Calculated properties

- amorphous AlLaO3/4H-SiC stack: dielectric-dependent PBE0 (remark: a learned potential made the glass) calculated electronic band gap of the insulating layer 6.146 eV
- amorphous Nb0.8Zr0.2O2.4/monolayer WSe2 stack: dielectric-dependent PBE0 (remark: a learned potential made the glass; this method failed its lab check) calculated electronic band gap of the insulating layer 5.119 eV